First-principles data

Q: What does PBEsol+DMFT give for IrCo [P-3m1]?
A: The largest lasting moment of a d shell in the paramagnet is 0.790 μB, the largest instantaneous moment of a d shell is 1.639 μB and the mass enhancement of the quasiparticles is 1.998.